DFT results

Co2NiAl (space group No. 225), under uniaxial strain of -0.8% in the [111] direction by SCAN (remark: doubtful) => energy relative to the unstrained structure 1.084 meV per atom, uniaxial stress (tension positive) -3.224 GPa
BaRuAs (space group No. 129) by LDA (VWN) => calculated E_gap 0.00 eV
Pt2S2SeTe (space group No. 8) by rev-vdW-DF2 => heat of formation -0.40 eV atom⁻¹
Zr2Co3Ni (space group R-3m), +1.5% biaxial strain in the (10-10) plane, other dimensions held by HSE06 => calculated E_gap 0.00 eV